Compound  Space group  Method  Highest phonon frequency [cm-1]  Mean phonon frequency [cm-1]  Debye temperature of the mean phonon frequency [K]  Widest phonon gap [cm-1]  Zero point energy [meV/atom]  Isochoric specific heat at 298 K [J/(g K)]
Ba2PtHfO6  Fm-3m  r2SCAN meta-GGA  792  307  589  147  57.1  0.272
U2RhC2  I4/mmm  r2SCAN meta-GGA  598  240  461  172  44.7  0.179